At the DFT-r2SCAN level, the (101̄1) face of RhPdO₂ delafossite (terminated by a half layer of Rh over O) shows an E_vac − E_F of 4.82 eV.